{"compound": "SnC3O8", "space_group": "C2, No. 5", "system": "B_C (site 2 of 2), 1-in-6 replacement", "method": "vdW-DF2", "net spin moment of the cell [μB]": 1, "largest spin moment on one atom [μB]": 0.154}
{"compound": "ordered Ge0.5Si0.5O2", "space_group": "I-4, No. 82", "system": "Sb_Ge, 1-in-5 replacement", "method": "PBEsol", "net spin moment of the cell [μB]": 1, "largest spin moment on one atom [μB]": 0.230}
{"compound": "Cd2Zn3S3Te2", "space_group": "R3m", "system": "Sb substituting for Te (site 2 of 2), 1 in 8", "method": "PBEsol", "remark": "doubtful: the moment doesn't fit the electron count, so bands are partly filled on this k-mesh", "net spin moment of the cell [μB]": 0.556, "largest spin moment on one atom [μB]": 0.090}
{"compound": "ordered Ga0.2Al0.8N", "space_group": "R3m, No. 160", "system": "O_N (site 2 of 5), 20% O doping", "method": "PBEsol", "remark": "doubtful", "net spin moment of the cell [μB]": 0.067, "largest spin moment on one atom [μB]": 0.004}
{"compound": "cotunnite-type CaH2", "system": "Sc_Ca, 1-in-8 replacement", "method": "optB86b-vdW", "remark": "doubtful", "net spin moment of the cell [μB]": 0.245, "largest spin moment on one atom [μB]": 0.075}
{"compound": "Sc2InN3", "space_group": "C2/m", "system": "C substituting for N (site 4 of 4), 8.33% C", "method": "PBE", "remark": "doubtful: the moment doesn't fit the electron count, so bands are partly filled on this k-mesh", "net spin moment of the cell [μB]": 0.779, "largest spin moment on one atom [μB]": 0.188}
{"compound": "SnGe3Si8", "space_group": "P3m1, No. 156", "system": "Li_i^0, supercell size: 36 atoms", "method": "PBE0", "remark": "doubtful", "net spin moment of the cell [μB]": 0.500, "largest spin moment on one atom [μB]": 0.015}
{"compound": "AlBN2", "space_group": "R3m, No. 160", "system": "Va_N^0 (next to 1 Al and 3 B), supercell size: 28 atoms", "method": "PBE", "remark": "doubtful: the moment doesn't fit the electron count, so bands are partly filled on this k-mesh", "net spin moment of the cell [μB]": 0.530, "largest spin moment on one atom [μB]": 0.044}
{"compound": "GaAlO3", "space_group": "P-1, No. 2", "system": "Pb_Al, 1-in-6 replacement", "method": "PBE", "net spin moment of the cell [μB]": 0.926, "largest spin moment on one atom [μB]": 0.236}
{"compound": "Ga2AlN3", "space_group": "P3m1, No. 156", "system": "C_N (site 5 of 6), 5.56% C doping", "method": "PBE+D3(BJ)", "remark": "doubtful", "net spin moment of the cell [μB]": 0.000, "largest spin moment on one atom [μB]": 0.000}
{"compound": "Heusler Co2FeSi", "system": "Ge_Si, 25% Ge doping", "method": "PBE", "net spin moment of the cell [μB]": 22.46, "largest spin moment on one atom [μB]": 2.854}
{"compound": "ordered Ge1.5Si1.5N4", "space_group": "P-6, No. 174", "system": "Va_Ge^0, supercell size: 28 atoms", "method": "PBE", "net spin moment of the cell [μB]": 3.991, "largest spin moment on one atom [μB]": 0.767}